{"compound": "•Si≡Si3 defect near the HfSiO₄/Si(001) interface", "system": "0.5 Å into the Si from interface 2, the lower (001) face of Si against HfSiO4, total charge 0, reaction: Si-F + H2O → Si-OH + HF", "method": "HSE", "remark": "one path at one site in one model; an end point may not be fully relaxed; not checked against measurements", "ΔE_IS relative to a lone neutral passivated DB and H₂O gas [eV]": 0.10, "saddle-point energy measured from the neutral passivated site and a gas-phase H₂O molecule at infinite separation [eV]": 0.67, "energy of the final state with respect to the neutral passivated site alone and a free H₂O molecule [eV]": 0.03}
{"compound": "SiO₂ on strained Si₀.₅Ge₀.₅(001), lattice-matched in-plane to Si", "system": "Si dangling bond (backed by two Si and one Ge, a centre of the Pb family) near the interface, 0.9 Å into the Si0.5Ge0.5 from interface 1, total charge 0, reaction: Si-F + H2O → Si-OH + HF", "method": "HSE", "remark": "one path at one site in one model; the reactants have a lower arrangement; not checked against measurements", "ΔE_IS relative to a lone neutral passivated DB and H₂O gas [eV]": 0.22}
{"compound": "threefold-coordinated C atom on a top-layer Si site (three C neighbors, one dangling bond) near the polar 4H-SiC/SiO₂ interface in model 4", "system": "0.9 Å into the 4H-SiC from interface 1, the Si face, (0001), of 4H-SiC against SiO2, total charge 0, reaction: C-Cl + H2O → C-OH + HCl", "method": "HISS", "remark": "one path at one site in one model; the bonds that change differ from those named; not checked against measurements", "ΔE_IS relative to a lone neutral passivated DB and H₂O gas [eV]": 0.36, "saddle-point energy measured from the neutral passivated site and a gas-phase H₂O molecule at infinite separation [eV]": 2.99, "energy of the final state with respect to the neutral passivated site alone and a free H₂O molecule [eV]": 0.67}